{"formula": "Cu₂SiSe₄(101) slab", "sg": "No. 121", "case": "film thickness 9.5 Å", "xc": "vdW-DF3-opt1", "remark": "doubtful: it includes the strain energy of another functional's geometry", "surface energy [J/m²]": 0.45}
{"formula": "Cu₂Pd(001) slab", "sg": "No. 139", "case": "film thickness 8.9 Å", "xc": "vdW-DF-cx", "remark": "doubtful: it includes the strain energy of another functional's geometry", "surface energy [J/m²]": 2.23}
{"formula": "HfTiN2", "sg": "I41/amd", "case": "(001) surface, 6.5 Å film", "xc": "r2SCAN meta-GGA", "surface energy [J/m²]": 1.57}
{"formula": "Sn₂Pd₄Mg(0001) slab", "sg": "No. 166", "case": "film thickness 21.7 Å", "xc": "DFT (PBEsol)", "surface energy [J/m²]": 0.78}